DFT results

[HSE06 hybrid DFT] YRh2Zn4 (P42/mnm), (001) slab, t_film = 10.3 Å (remark: doubtful: it includes the strain energy of another functional's geometry): surface formation energy = 1.30 J m-2